| compound | space group | method | remark | enthalpy of mixing ΔH_mix from the I422 end members FeCoSn4 and FeCoSi4 [meV/atom] |
|---|---|---|---|---|
| FeCoSn2Si2 | C2, no. 5 | WC | doubtful: it includes the strain energy of another functional's geometry | 141.0 |